Compound & Case & Theory & Remark & Stable charge state at the VBM of ZnO [e] & Stable charge state at the CBM of ZnO [e] \\
\hline
an O vacancy near the interface of amorphous Al2O3 on ZnO(11-20) & 3.9 Å into the ZnO from interface 2, at a site bonded to 4 Zn & DFT-HSE06 & one site in one model; shallow levels aren't counted & 2 & 0.00 \\